1. TiO$_2$ with a rutile-type crystal structure, (101) film at +3% biaxial strain, space group P1, the ideal rutile cell's axes, single domain at 0 K and fixed strain: r2SCAN+rVV10 with PBEsol's Born charges and ε∞ (remark: this method missed its lab check; undoped rutile TiO2 comes out much too soft) ⟨ε$_s$⟩ 195, zero-frequency dielectric constant for E ⊥ film plane 178, static dielectric tensor component ε$_{aa}$ 144, b-axis static dielectric constant 141, static permittivity ε$_c$ 299
2. hydroxylated monoclinic-phase HfO$_2$($\bar{1}$11) with 2.3 terminal OH/nm² and 2.3 bridging OH/nm², after adsorbing 4.6 HF/nm², reaction HF(g) → HF(surface, split or whole), cell area 1.31 nm²: HSE06//r2SCAN+rVV10 (remark: not checked against measurements; a rebuilt layer, which a real surface needn't reach) mean energy change of the reaction on going from zero to this coverage -1.55 eV, mean reaction energy between 3.1 nm⁻² and this coverage -1.47 eV
3. V_O near the a-SiO$_2$/a-InGaZnO$_4$ interface, 1.3 Å into the amorphous InGaZnO4 from interface 1, total charge +2, reaction: H in the O vacancy + H on a nearby anion → the vacancy + H2: HSE06 + transition-state theory with a kT/h prefactor (remark: one path at one site in one model; not checked against measurements) log10(k$_{forward}$ [s⁻¹]), ZPE included, at 125 °C 6.9, log10(k$_{forward}$ [s⁻¹]), ZPE included, at 400 °C 9.6
4. amorphous SiO$_2$ (4.1 OH/nm²), etch step (*O)3Si(OH) + HF(g) → (*O)3SiF + H2O(g) (HF replacing OH, with a neighbouring group of the surface as the proton's relay), initial Si site coordination: 4 O at 1.60/1.63/1.64/1.64 Å, A$_{cell}$ = 1.45 nm²: r2SCAN+rVV10 (remark: one patch of a glass that a learned potential made; one site of one small amorphous model; the surface is metastable, as it has a lower form) product-state length of the new Si-F bond 1.58 Å, product-state length of the new O-H bond 0.96 Å
5. reaction RuO(cymene)* → Ru(cymene)* + O* on Ru(0001), cymene: p-cymene: harmonic transition-state theory on RPBE//rev-vdW-DF2 decadic logarithm of the forward rate coefficient in s⁻¹ at 200 °C 11.6, decadic logarithm of the forward rate coefficient in s⁻¹ at 300 °C 11.8, decadic logarithm of the forward rate coefficient in s⁻¹ at 400 °C 12.0, log10(k$_{rev}$/s⁻¹) at 300 °C, per site at unit coverages 6.9
6. adsorbed Co monomer on Si(100)-(2×1) with one H at each end of every surface dimer: r2SCAN+rVV10 (remark: it lies within the top layers, so is no ordinary adatom) minimum adatom–Si distance in the ground-state adsorption geometry 2.13 Å, vertical adatom height in the most favourable adsorption site, referenced to the clean surface's outermost atom -1.88 Å, Bader charge at the preferred adsorption site -0.75 e, absolute Hirshfeld spin moment of the adatom at its most stable site 0.54 μB
7. thermally driven ALD of RuSi (pulse order: Ru$_3$(CO)$_{12}$, SiH$_3$N(CH$_3$)$_2$) on the CsCl-type RuSi(110) surface terminated by ruthenium and silicon, doses: 10 Pa for 2 s then 100 Pa for 10 s, with 5 s purges: a mean-field microkinetic model on RPBE//rev-vdW-DF2 (worse than guessing on published processes) (remark: this model missed its lab check; growth from the precursor alone may be false; the model has no sink for the precursor's carbon, so any that stays limits growth; saturation is unsure, as dense layers rebuild the surface; unlimited, CVD-like growth from an endless supply of gas, off the film's composition, with solid C favoured) net number of Ru atoms deposited per unit area per cycle at 400 °C 140000 atoms/nm², net number of Si atoms deposited per unit area per cycle at 400 °C 100 atoms/nm²
8. gas-phase reaction Sr(acac)2 + H2O → Sr(OH)(acac) + Hacac, acac: acetylacetonato: CCSD(T)//PBE0-D3(BJ) (remark: not checked against measurements) reaction enthalpy at 298 K 130.3 kJ/mol
9. clean a-InGaZnO$_4$ slab, O atom (bonded to H and C, and to Ga of the surface; donating an H bond to O) of intact adsorbed hexafluoroacetylacetone (enol), θ = 0.86 nm⁻²: PBEsol ΔSCF on r2SCAN+rVV10 geometries (remark: its lab check passed, but had no case like this; one small patch, and a learned potential made the glass; at best metastable, as a reacted form is lower; a bond of the surface opens) O 1s core-level binding energy (CLBE, from the surface's pre-adsorption vacuum level, aligned to one measured peak) 538.95 eV, O 1s chemical shift referenced to the substrate's own O 1s line 2.87 eV
10. reaction Co(acac)3(g) + 13/2 SiH2Cl2(g) → CoSi2(s) + 9/2 SiCl2(g) + 9/2 C2H2(g) + 6 CO(g) + 21/2 H2(g) + 4 HCl(g), acac: acetylacetonate: r2SCAN+rVV10//rev-vdW-DF2 (remark: this method missed its lab check, putting depositions too far uphill) electronic reaction energy ΔE$_r$ 32.41 eV, reaction free energy at 200 °C with each gas at 1 bar 14.71 eV, reaction free energy at 300 °C with each gas at 1 bar 11.57 eV, reaction free energy at 400 °C with each gas at 1 bar 8.42 eV
11. bare MgO(100) surface, C atom (bonded to O and W, and to O of the surface) of intact adsorbed W(CO)6, θ = 0.71 nm⁻²: r2SCAN ΔSCF on r2SCAN+rVV10 geometries (remark: its lab check passed, but had no case like this; less sure, as electrons probably drifted into a level that the hole pulls down) C 1s core-level binding energy (CLBE, from the surface's pre-adsorption vacuum level, aligned to one measured peak) 291.49 eV
12. gas-phase reaction TiH → Ti + H: a collision-limit estimate on PBE0-D3(BJ) (remark: not checked against measurements; a ground state's spin is unsure) maximum possible log10 k∞ at 200 °C, k∞ in s⁻¹ -12.9, maximum possible log10 k∞ at 300 °C, k∞ in s⁻¹ -8.0, maximum possible log10 k∞ at 400 °C, k∞ in s⁻¹ -4.6